{"formula": "Nb₂Ta₅", "sg": "R3̄m, No. 166", "xc": "optPBE-vdW", "average DOS within approximately ±0.2 eV of the Fermi level [states/eV per atom]": 1.400}
{"formula": "Au6CuAl2", "sg": "C2/m", "xc": "HSE06", "average DOS within approximately ±0.2 eV of the Fermi level [states/eV per atom]": 0.223}